- Sr2ScAsO6 (Fm-3m), ion: H, by: interstitial, directions: 3: a learned potential (on structures that it relaxed and DFT didn't) MLFF-predicted migration energy Em for 3D diffusion of H_i 0.57 eV
- N2O6Sr (Pa-3, No. 205), ion: H, by: interstitial, directions: 3: a learned potential (on structures that it relaxed and DFT didn't) MLFF-predicted migration energy Em for 3D diffusion of H_i 0.27 eV